According to PBE, orthorhombic Sr2PtO2S2 (space group Imm2, orthorhombic) (-1% uniaxial strain along [001]) has a volume of 19.1 A^3/atom.
According to PET-MAD-S 1.6 (machine-learned potential), hexagonal NaMgP (space group P63mc, hexagonal) has a volume of 24.9 A^3/atom.